Computed values

Compound & Symmetry & System & Method & Result \\
\hline
In3PAs2 & I-4m2 & (100) surface, 8.5 Å film & GGA-PBEsol & surface energy 0.58 J/m² \\
PtPdTe$_{2}$Se$_{2}$ & Pm & neutral tellurium monovacancy (V$_\text{Te}$) (next to 1 Pd and 2 Pt), vs. pure elements, 24 atoms/cell & PET-OMat-S (machine-learned potential) & formation energy 1.58 eV \\
Sn$_{2}$GeSi(11$\bar{2}$0) surface & P3m1 & d$_{slab}$ = 6.4 Å, hydrogen termination & GGA-PBE & electron affinity 3.46 eV \\
Hf$_{3}$Ti$_{3}$Cr$_{2}$N$_{8}$ & Immm & - & PET-OMat-S (machine-learned potential) & transverse speed of sound in a polycrystal 3.763 km/s; elastic Debye temperature 572.7 K \\